We ran hybrid DFT (HSE06) on the Rh_Al defect (6-fold site) in theta-Al₂O₃ (sublattice concentration 1/24) and found that its substitution energy is 5.76 eV. We ran optB88-vdW on the W_Ti defect (site 2 of 3) in Ti₄Mo₃Al₉ (P4/mmm) (sublattice concentration 1/8) (remark: doubtful: it includes the strain energy of another functional's geometry) and found that its substitution energy is 1.03 eV. When Cd substituting for Al (site 2 of 3) in La2PtCu3Al4 (P-4m2) (1 in 16) is calculated with DFT (r2SCAN), the substitution energy is 0.70 eV. When the Rb_Ba defect in BaSe₂S (P4̄2₁m) (sublattice concentration 1/8) is calculated with SCAN+rVV10 (remark: doubtful: it includes the strain energy of another functional's geometry), the substitution energy is 3.09 eV. We ran hybrid DFT (HSE06) on the Nb_Sc defect in YScRhNi (F4̄3m) (sublattice concentration 1/8) and found that its substitution energy is 1.68 eV. We ran DFT (LDA) on In substituting for Cd in CdAl2SnO6 (P-3m1) (1 in 4) (remark: doubtful: it includes the strain energy of another functional's geometry) and found that its substitution energy is -3.01 eV. When the In_Ga defect in Zr₂GaC (R3m) (sublattice concentration 1/7) is calculated with AM05 (remark: doubtful: it includes the strain energy of another functional's geometry), the substitution energy is 0.18 eV. We ran hybrid DFT (HSE06) on the S_Se defect (site 2 of 4) in TlSbSe₂ (P1) (sublattice concentration 1/24) and found that its substitution energy is 0.06 eV. We ran hybrid DFT (HSE06) on the Zn_Ni defect in gamma′-Ni₃Al (Pm3̄m) (sublattice concentration 1/24) (remark: doubtful) and found that its substitution energy is 0.60 eV. When the Ni_Co defect in CaCoGa₄ (P2₁/m) (sublattice concentration 1/4) is calculated with DFT (PBEsol), the substitution energy is -0.48 eV. We ran DFT (PBEsol) on Cu substituting for Ni in L12 Ni3Fe (Pm-3m) (1 in 24) and found that its substitution energy is 0.38 eV. We ran DFT (LDA) on the Sb_S defect (site 3 of 3) in HfSn₃S₃Se₅ (P3m1) (sublattice concentration 1/9) (remark: doubtful: it includes the strain energy of another functional's geometry) and found that its substitution energy is 1.71 eV. When Pd substituting for Pt in Pt2Cu5Ge (Pbam) (1 in 8) is calculated with r²SCAN+SOC, the substitution energy is 0.07 eV. We ran DFT (r2SCAN) on the In_Hf defect in BaHfN₂ (P4/nmm) (sublattice concentration 1/8) and found that its substitution energy is 6.03 eV. When Mg substituting for Ca (site 3 of 3) in Ca5Ga2N4 (P21/c) (1 in 20) is calculated with vdW-DF2 (remark: doubtful: it includes the strain energy of another functional's geometry), the substitution energy is 0.81 eV. When Cr substituting for Cu in L10 AuCu (P4/mmm) (1 in 16) is calculated with vdW-DF2 (remark: doubtful: it includes the strain energy of another functional's geometry), the substitution energy is 0.37 eV. We ran r²SCAN+rVV10 on Hg substituting for Al (site 2 of 2) in Ga3Al4N7 (C2/m) (1 in 16) and found that its substitution energy is 8.65 eV. When the Cd_Co defect in delafossite PdCoO₂ (sublattice concentration 1/7) is calculated with DFT (LDA) (remark: doubtful: it includes the strain energy of another functional's geometry), the substitution energy is 2.74 eV. When the Cu_Ga defect in La₄Ga₂Al (R3̄m) (sublattice concentration 1/8) is calculated with PET-OMAD-S (machine-learned potential), the substitution energy is 0.51 eV. When the W_Mo defect (site 2 of 2) in Mo₂Ir₅Pt (Amm2) (sublattice concentration 1/8) is calculated with DFT (r2SCAN), the substitution energy is -0.01 eV. When the Lu_Ti defect in tetragonal SrTiO₃ (I4/mcm) (sublattice concentration 1/8) is calculated with DFT (PBEsol), the substitution energy is 2.53 eV. When the Si_S defect in zincblende CdS (F4̄3m) (sublattice concentration 1/16) is calculated with DFT (r2SCAN), the substitution energy is 4.63 eV. We ran hybrid DFT (HSE06) on the Co_Zn defect in wurtzite-derived ZnSiN₂ (sublattice concentration 1/8) and found that its substitution energy is 0.02 eV. We ran r²SCAN+rVV10 on the Nb_W defect in Ba₂La₂ZnW₂O₁₂ (R3̄) (sublattice concentration 1/4) and found that its substitution energy is 0.64 eV. We ran r²SCAN+SOC on the Ba_Ca defect in Ca₂Rh₄InGa₃ (C222) (sublattice concentration 1/6) (remark: doubtful: it includes the strain energy of another functional's geometry) and found that its substitution energy is 0.62 eV. We ran DFT (LDA) on the In_Al defect in AlN (P4₂/mnm) (sublattice concentration 1/32) (remark: doubtful: it includes the strain energy of another functional's geometry) and found that its substitution energy is 3.52 eV. We ran DFT (r2SCAN) on the Li_Na defect in NaMgLaTeO₆ (P2₁/m) (sublattice concentration 1/4) and found that its substitution energy is 0.23 eV. When Re substituting for Ge in GeS2 (P42/nmc) (1 in 8) is calculated with optB88-vdW (remark: doubtful: it includes the strain energy of another functional's geometry), the substitution energy is 1.16 eV. We ran DFT (r2SCAN) on Zn substituting for Li in Li2CaGe (Fm-3m) (1 in 32) and found that its substitution energy is 1.05 eV. When the Tl_Ga defect in In₂GaAl₃As₆ (P1) (sublattice concentration 1/4) is calculated with DFT (PBEsol), the substitution energy is 0.97 eV. When the Ba_K defect in KInH (R3̄m) (sublattice concentration 1/8) is calculated with SCAN (remark: doubtful: it includes the strain energy of another functional's geometry), the substitution energy is -0.29 eV. We ran DFT (r2SCAN) on the Nb_Mo defect in W₂MoAl (Ama2) (sublattice concentration 1/8) and found that its substitution energy is -0.11 eV.